Calculated properties

Compound  Case  Functional  Remark  sum of Si atomic spin populations [electrons]  sum of Sn atomic spin populations [electrons]
elemental silicon  Sn_Si–V_Si, charge +1, spin 1/2, about C2h symmetry  DFT-HSE06  sensitive to the k-mesh  1.02  -0.02